Simulation summary

* metal-ferroelectric-metal stack of (001)-oriented P4mm PbTiO3 and Pt(001) electrodes at zero bias, ferroelectric thickness 17 cation layers, TiO2 terminal planes, -3% strain along both in-plane axes, fcc platinum contacts strained to match the film, ideally abrupt interfaces, one domain: r2SCAN+rVV10 (remark: this method missed its lab check; includes any change in the interface's bonding) n-type SBH difference between polarization states (away from minus toward the electrode) -0.20 eV, switching-induced shift of the electron injection barrier, extrapolated to a thick film (P away from minus toward the electrode) -0.19 eV, effective electrode screening length (λ_eff) -0.007 Å
* ZrSi (zirconium monosilicide) (Cmcm), V_Si center: PBEsol (remark: the same calculation in r2SCAN missed its lab check on diffusion in compounds) effective formation energy at 300 °C and exact stoichiometry 2.44 eV
* a free-standing (011) film of 8 cation layers cut from monoclinic (P21/c) Hf0.5Zr0.5O2, Hf and Zr in alternate planes, at +1.5% biaxial strain, bare: r2SCAN+rVV10 (remark: this method missed its lab check) percent change in the distance between cation planes 1 and 2 with respect to the bulk (counting from the side with the higher vacuum level) -18.8 %, percent change in the distance between cation planes 2 and 3 with respect to the bulk (counting from the side with the higher vacuum level) 7.0 %, percent change in the distance between cation planes 3 and 4 with respect to the bulk (counting from the side with the higher vacuum level) -4.0 %, percent change in the distance between cation planes 4 and 5 with respect to the bulk (counting from the side with the higher vacuum level) 2.3 %, percent change in the distance between cation planes 5 and 6 with respect to the bulk (counting from the side with the higher vacuum level) -4.0 %, percent change in the distance between cation planes 6 and 7 with respect to the bulk (counting from the side with the higher vacuum level) 7.7 %
* Si (silicon), Au_Si–Al_Si, charge -1, spin 1/2, about Cs symmetry, nucleus: Si with 4 Si at 2.32 to 2.36 Å, 4.7 Å from the atom with the most spin, mean of 2 alike: DD-PBE0 on HSE06 geometries (remark: the isotropic part lacks core polarization) Si-29 contact hyperfine constant -11.6 MHz, anisotropic part b of the silicon-29 hyperfine interaction (where A∥ = a + 2b) -2.54 MHz
* the gas-phase dissociation Fe(CO)4(SMe2) → Fe(CO)3(SMe2) + CO: B2GP-PLYP-D3(BJ)//ωB97X-D3(BJ) (remark: not checked against measurements; the double hybrid and the other functionals disagree; a ground state's spin is unsure; spin-contaminated) BDE(0 K) 3.46 eV
* Si0.5Ge0.5(100), with OH on each dimer's Si and H on its Ge, on alternate sides of the row, C atom (in C2H4O2; bonded to 3 H and C) of reacted acetic acid (inserted into a surface Ge-Si bond), coverage 0.82 per nm²: HSE06 ΔSCF on r2SCAN+rVV10 geometries (remark: not checked against measurements; one random arrangement of the alloy; other products may be lower) C 1s XPS chemical shift referenced to the C atom bonded to C and 3 H in the free AcOH molecule -2.20 eV
* α-cristobalite SiO2(101) with 4.9 F per nm², reaction Si* + F* + SiI4(g) → SiI* + SiFI3(g) at a top Si atom (originally bonded to 3 O and 1 F), 1.63 nm² cell: r2SCAN+rVV10 (remark: not checked against measurements) reaction energy of ligand uptake 0.18 eV
* layered hexagonal (held flat) GaN with Er on 33.3% of the cation sites, stress-free, one quasi-random Ga32Er16N48 cell: HSE06 on r2SCAN+rVV10 geometries (remark: this method missed its lab check; 4f levels left out) calculated energy band gap (counting any defect levels) 2.20 eV
* clean Al(111), F atom (in F5Mo; bonded to Mo, and to Al of the surface; one of 4 alike) of the adsorbed product of the step MoF6 → MoF5* + F*, adsorbed at a surface density of 0.91 × 10¹⁴ per cm²: RPBE ΔSCF on r2SCAN+rVV10 geometries (remark: not checked against measurements; the product may have lower forms) F 1s CLS vs. Mo-bonded F in gas-phase MoF6 (WF of the adsorbate-free surface added) -3.69 eV
* surface reaction CH3CN_ads → CH2CN_ads + H_ads on single-crystal Co(0001): RPBE//rev-vdW-DF2 activation energy from the adsorbed reactant 1.07 eV, apparent activation energy relative to the gas-phase reactant 0.36 eV
* the gas-phase dissociation Ta(NtBu)(NMe2)⁺ → Ta(NMe2)⁺ + NtBu: ωB97M-V//ωB97X-D3(BJ) (remark: not checked against measurements; a ground state's spin is unsure) 0 K dissociation energy 6.31 eV
* clean Ru(0001), reaction Ru(tmm)(CO)3 → C7H5O3Ru* + H* (by C-H scission; Ru(tmm)(CO)3 = tricarbonyl(trimethylenemethane)ruthenium) at a full inhibitor layer of 1,2,4-triazole (bound by triazole → C2H3N3*; 3.8 per nm²), less one molecule per cell,, 1.57 nm² surface unit cell, gas-phase pressure of 10 Pa: transition-state theory on rev-vdW-DF2//r2SCAN+rVV10 (remark: not checked against measurements; assumes that the H is carried off; from a constrained structure, not a true saddle; the inhibitors move aside, over an unknown barrier; the top may be a constrained point on the way into the layer; with estimated vibrations) log₁₀ of the net reaction rate per surface site (s⁻¹) at 150 °C, side reactions ignored 4.2, log₁₀ of the net reaction rate per surface site (s⁻¹) at 250 °C, side reactions ignored 4.1, log₁₀ of the net reaction rate per surface site (s⁻¹) at 350 °C, side reactions ignored 3.7
* gaseous GeH(AsH3), name: (arsine)hydridogermanium: ωB97M-V//ωB97X-D3(BJ) (remark: not checked against measurements) adiabatic ionisation potential (AIP) 6.66 eV
* dissociation step Ni(CO)4(ad) → Ni(CO)3(ad) + CO(ad) on Al/Ni-terminated NiAl(110) precovered with 22.4 × 10¹⁴ Ni atoms/cm², surface cell area 0.94 nm²: optB88-vdW//rev-vdW-DF2 (remark: the same calculation in rev-vdW-DF2 missed its lab check on clean surfaces' barriers; it binds differently on the clean surface) transition-state energy relative to that on the clean surface, both referenced to the gas phase -1.91 eV
* atomic C adsorbed on Mo(110) precovered with 8.9 C per nm², 1.12 nm² cell: rev-vdW-DF2 (remark: the surface itself rearranges; the layer rearranges into a higher form than its reference, and a lower one may exist; the layer has a lower arrangement that the search missed; may include a further rebuilding of the surface) adsorbate net charge from Bader charge analysis -1.27 e, adsorption-induced work function shift Δφ -0.01 eV, top harmonic vibrational frequency of the adsorbed species 560 cm^-1
* neutral aqueous hydrolysis of GeF3–SnH3 (a cluster mimicking GeSn) at the Ge–Sn bond, model with 3 extra explicit waters, reacting associatively in pure water: ωB97M-V/SMD//B3LYP-D4 (remark: this method missed its lab check) gas-phase electronic term ΔE‡_gas of the Gibbs energy of activation at 25 °C 150.6 kJ/mol, solvation part of ΔG_act (continuum model, T = 25 °C) -29.1 kJ/mol, ZPE contribution to ΔG‡ at 25 °C -0.6 kJ/mol, ΔH‡_thermal (25 °C, excl. ZPE) -5.8 kJ/mol, ΔG‡ − ΔH‡ at 25 °C (entropic term, −TΔS‡) 56.7 kJ/mol
* amorphous In-Ga-Zn oxide (In:Ga:Zn = 10:1:1), O atom (bonded to 3 In and 1 Zn; 3.20 Å from the defect) at an O vacancy (charge +2; the missing O was bonded to 3 In; nearest metals In at 1.9 Å, In at 2.2 Å, In at 2.6 Å, In at 3.5 Å and In at 3.7 Å): r²SCAN (remark: not checked against measurements; a learned potential made the glass; the structure isn't a minimum in HSE06; includes a lasting rearrangement of the glass; without the cell's charged background, about 0.2 eV higher per unit of positive charge; with the core hole its sign may differ) initial-state ΔBE(O 1s) vs. the O mean in the defect-free film 0.31 eV, O 1s BE shift (initial state only, same atom, defective minus pristine) 0.11 eV
* surface reaction SiCl(CH3)2_ads → Si(CH3)2_ads + Cl_ads on single-crystal Cu(111): r2SCAN+rVV10//rev-vdW-DF2 (remark: the same calculation in rev-vdW-DF2 missed its lab check) activation energy from the adsorbed reactant 0.20 eV
* wurtzite AlN with In on 8.33% of the cation sites, with the dopants filling adjacent basal planes in turn, stress-free, Al44In4N48 cell, single domain: r²SCAN (remark: not checked against measurements) C11 381 GPa, C12 133 GPa, C13 105 GPa, C33 374 GPa, C44 112 GPa
* aqueous conversion of [Co(SO4)(H2O)5] (octahedral, quartet, ligand bound by 1 sulfuryl O) to [Co(SO4)(H2O)4] (octahedral, quartet, ligand bound by 2 sulfuryl O), balanced by liquid water; ligand, in any protonation state: sulfate: r2SCAN-D4/SMD//B3LYP-D4 with no outer waters (remark: not checked against measurements) change in standard Gibbs free energy at 25 °C 10.9 kJ/mol
* gas-to-solid reaction forming one PtSi(s) from PtCl2(CO)2(g) and 4 SiH3Cl(g), with 3 SiCl2(g), 2 CO(g) and 6 H2(g) as by-products: rev-vdW-DF2 (remark: this method missed its lab check, putting depositions too far uphill) electronic energy of reaction 2.06 eV, Gibbs reaction energy at 200 °C, all gases at 1 bar each -1.99 eV, Gibbs reaction energy at 300 °C, all gases at 1 bar each -2.74 eV, Gibbs reaction energy at 400 °C, all gases at 1 bar each -3.50 eV
* gas-phase dissociative ionization e⁻ + Ir(allyl)(CO)2 → Ir(allyl)(CO) + CO⁺ + 2 e⁻: PBE0-D3(BJ)//ωB97X-D3(BJ) (remark: not checked against measurements) reaction threshold energy from thermochemistry at 0 K 16.66 eV
* gaseous ZnMe(NCO), name: (isocyanato)(methyl)zinc: binary-encounter-Bethe (BEB) theory on Hartree-Fock orbitals with an ωB97M-V threshold (remark: not checked against measurements) Maxwell-averaged electron ionisation rate coefficient ⟨σv⟩ at T_e = 2 eV 1.8e-16 m³/s, Maxwell-averaged electron ionisation rate coefficient ⟨σv⟩ at T_e = 3 eV 1.6e-15 m³/s, Maxwell-averaged electron ionisation rate coefficient ⟨σv⟩ at T_e = 5 eV 1.1e-14 m³/s, Maxwell-averaged electron ionisation rate coefficient ⟨σv⟩ at T_e = 10 eV 6e-14 m³/s
* 3C-SiC (F-43m), Ba on C's site: r2SCAN with HSE06 band edges (remark: an unsure finite-size correction; such peaks were too low in GaN) vertical emission energy for radiative electron capture by the +3 state 0.97 eV
* hexagonal La2O3 (P-3m1), Ti on La's site, in its lowest form at each charge: HSE06 (remark: not checked against measurements) lowest principal value of the elastic dipole tensor for q = +1, E_F = E_VBM (positive = expansive) -6.2 eV, intermediate principal value of the elastic dipole tensor (positive = expansive) for charge state +1, Fermi level at the VBM -6.2 eV, P_max(q = +1, E_F = E_VBM), largest eigenvalue of the elastic dipole tensor (positive = expansion) 3.8 eV
* O_Si in MoSi2(112) (tetragonal phase, Si termination, depth 0.5 Å), optimized geometry has O off its nominal site: r2SCAN+rVV10 on rescaled rev-vdW-DF2 geometries (remark: the same calculation in rev-vdW-DF2 missed its lab check on pure metals) O_Si defect formation energy with chemical potentials from gas-phase H2O minus H2 for O and the elemental solid for Si 0.40 eV, segregation energy relative to the equivalent site 4.4 Å below the surface (negative if this site is favored) -3.21 eV
* rutile-structured TiO2, (111) film at +3% biaxial strain, space group Cc, the ideal rutile cell's axes a ≤ b, single domain at 0 K and fixed strain: PBEsol (remark: the same calculation in r2SCAN+rVV10 missed its lab check; functionals disagree on how polar it is; the cell is polar, so this may be a frozen ferroelectric's response; undoped rutile TiO2 comes out much too soft) effective out-of-plane k value over ±1 MV/cm 225, out-of-plane polarization change ΔP_⊥ under a field of 1 MV/cm applied in the stiffer sense 16.55 μC/cm2, out-of-plane W_st at 1 MV/cm (stiffer field polarity) 7.55 J/cm³
* ferroelectric LiTaO3 (R3c), Hf on Li's site: DD-RSH-CAM (remark: spin-orbit coupling matters here, and is left out; less sure for a partly filled d or f shell) (3+/2+) charge transition level above the VBM 5.98 eV, (3+/2+) charge transition level below the CBM 0.64 eV
* AlN (aluminum nitride), H_i–V_Al, lowest-energy structure taken separately for each charge: HSE06 (remark: the spin is unsure; not checked against measurements) (0/-1) charge transition level above the VBM at -1.5% hydrostatic volume change 1.859 eV, (0/-1) charge transition level above the VBM at +1.5% hydrostatic volume change 1.884 eV, ε(0/-1) − E_VBM at -2% biaxial (001) strain 2.104 eV, ε(0/-1) − E_VBM at +2% biaxial (001) strain 1.635 eV, CTL (0/-1) from the valence band edge at -1% strain, [100] uniaxial loading, most favourable orientation 1.923 eV, CTL (0/-1) from the valence band edge at +1% strain, [100] uniaxial loading, most favourable orientation 1.823 eV
* gaseous [V(OEt)4]2: PBE0-D3(BJ) (remark: a ground state's spin is unsure) min. d(V-O) (central atom–ligand) 1.770 Å, longest V-O bond length, centre to ligand 2.085 Å, intrinsic atomic orbital (IAO) charge of the central V atom 1.51 e, net atomic charge of the central vanadium atom by Bader partitioning 2.20 e, central atom–central atom distance 3.169 Å
* N-Ga3 dangling bond near the polar GaN/SiO2 interfaces, 0.9 Å into the GaN from interface 2, the N face, (000-1), of GaN against SiO2, total charge +1, reaction: N-H + H on an anion → bare N + H2: r²SCAN (remark: one path at one site in one model; more than one step, with one saddle converged; a lower spin state wasn't relaxed; not checked against measurements) transition-state energy relative to an isolated neutral dangling bond, gas-phase H2 and a hole at the valence-band maximum of GaN 0.75 eV
* amorphous hydrogenated silicon carbonitride (a-SiCN:H) containing 39 at.% hydrogen (Si36N22C28H54 model), reaction Si-H + CH3OH → Si-OCH3 + H2 of one molecule with one Si-H bond, one representative site: d(Si–H) = 1.49 Å, attacked Si neighbors 1 H + 2 N + 1 C, leaving H neighbors 1 Si: rev-vdW-DF2 on r2SCAN+rVV10 geometries (remark: barely checked against measurements; the glass is a bond-switching model; probably about 0.2 eV too low, to judge by coupled cluster on molecules) barrier height ΔE‡ relative to the infinitely separated molecule and glass 1.40 eV, reaction barrier measured from the molecule's most stable state beside the bond 1.90 eV